First-principles data

At the DD-PBE0 on HSE06 geometries level, the chlorine–hydrogen complex (Cl_C–H_i) in 4H-SiC (4H polytype, charge +1, spin 1/2, on the quasi-cubic site of C, about C1 symmetry, nucleus: C with 4 Si at 1.83 to 1.90 Å, 1.83 Å from the atom with the most spin) shows an isotropic ¹³C hyperfine coupling constant of 32.3 MHz, a dipolar part of the ¹³C hyperfine interaction, (A∥ − A_iso)/2 of 1.72 MHz and a local spin population from Voronoi analysis of 0.030 electrons.